Calculated properties

Within rSCAN, the Ga_{As}^0 defect in Ga3InP3As in #156 (supercell of 32 atoms) is found to have a calculated HOMO-LUMO gap of 0.000 eV.
Within RPBE, the (10-10) surface of TlBiTe2 in R-3m (7.9 Å film) is found to have an E_vac − E_CBM of 4.1 eV.
Within PBE+D3(BJ), face-centered cubic Au (remark: doubtful: the k-mesh, or the interpolation on it, may be too coarse) is found to have a N(E) within ~0.4 eV of EF of 0.347 states/eV per atom.
The (0 1 0) face of Ga3Sb2P in #44 (12.5 Å thin film) was studied in PBEsol, where its specific surface energy equals 0.6 J/m².